DFT results

Within HISS, the complex formed by boron at the silicon position and magnesium at the silicon position in 4H-SiC (space group P6_3mc, no. 186) (on the quasi-cubic site of Si and the quasi-cubic site of Si, net spin 2 μB at charge -1 and 1 μB at charge -2) (remark: the spin is unsure; this method missed its lab check) is found to have a (2−/−) level relative to the valence band maximum of 1.30 eV and a (2−/−) level's depth below the conduction band minimum of 2.38 eV.
Ga on Al's site next to Si on Al's site in wurtzite AlN (space group P63mc) (in its lowest form at each charge) was studied in HSE06 (remark: not checked against measurements), where its formation energy change ΔE_form at the VBM for defect charge -1 and a -1.5% hydrostatic change in cell volume equals 119 meV, its formation energy change ΔE_form at the VBM for defect charge -1 and a +1.5% hydrostatic change in cell volume equals -125 meV, its change in defect formation energy at -2% biaxial strain in the (001) plane for charge state -1, with the Fermi level at the VBM equals 190 meV, its change in defect formation energy at +2% biaxial strain in the (001) plane for charge state -1, with the Fermi level at the VBM equals -277 meV, its formation enthalpy change of the defect in charge state -1 with uniaxial loading along [100] to -1% strain, preferred orientation, Fermi energy at the valence-band edge equals 35 meV and its formation enthalpy change of the defect in charge state -1 with uniaxial loading along [100] to +1% strain, preferred orientation, Fermi energy at the valence-band edge equals -52 meV.
Sulfur trapped by the nitrogen vacancy in cubic WN (space group Pm-3m, no. 221) was studied in PBEsol on rescaled r²SCAN geometries (remark: not checked against measurements; the lowest interstitial has a host atom off its site, which may take a high barrier to reach; in the undisturbed crystal it would dissolve less, bind to vacancies more strongly and perhaps move faster), where its log₁₀(N_vac/N_host) for a trapped S fraction of 0.5 at T = 100 °C equals -46.7, its log₁₀(N_vac/N_host) for a trapped S fraction of 0.5 at T = 400 °C equals -25.8 and its log₁₀(N_vac/N_host) for a trapped S fraction of 0.5 at T = 800 °C equals -16.0.
a ferroelectric o-phase (Pca21) Hf0.5Zr0.5O2 (001) layer between two grounded Ti-terminated TiN (111) contacts (8 cation planes thick, ordered alloy, rock-salt TiN strained to fit the film, single domain, polarization counted from cubic fluorite, with Ga in place of all the outermost cations and 1/2 O removed for each outermost cation at its top interface, polarized away from the top interface, at the interface that the polarization points away from) was studied in r²SCAN+rVV10 (remark: not checked against measurements; an interface reacted; the film became distorted at an interface; the film reconstructed here), where its interface distance d from the film's terminal cations to the electrode's first atomic layer equals 2.35 Å, its buckling Δz of the first electrode plane equals 0.15 Å, its net charge of the nearer electrode half by Bader partitioning, normalised to interface area equals 8.74 e/nm², its mean Bader charge q_Bader of the film's outermost O equals -1.33 e and its z(outermost O) − z(outermost cations) in the film (z pointing outward) equals 1.22 Å.